Calculated properties

| Formula | Symmetry | Functional | Result |
|---|---|---|---|
| orthorhombic Mg₈Ni₂In₃ | Cmmm | r²SCAN | reflectivity (450 nm) 70 %; reflectivity (550 nm) 70 %; reflectivity (633 nm) 69 %; reflectivity (650 nm) 69 % |
| rhombohedral Zr₃Co₈Ir | R3m | r²SCAN | mean atomic volume 13.5 Å^3/atom |